DFT results

Crystal; Symmetry; Case; Theory; Remark; CQ(¹¹⁵In) [MHz]; Voronoi spin population of the atom [electrons]
bixbyite In₂O₃; Ia-3; complex formed by interstitial oxygen and indium-site hafnium, charge 0, spin 1/2, on the In site with 6 O at a mean 2.19 Å, about C1 symmetry, nucleus: In with 6 O at 2.10 to 2.23 Å, 2.1 Å from the atom with the most spin; r2SCAN on HSE06 geometries; this charge is never the stable one; 179; -0.005